Simulation summary

SevenNet-0 (machine-learned potential) gives AlIn2Ga9N12 [Cm] an E_f of -0.47 eV per atom.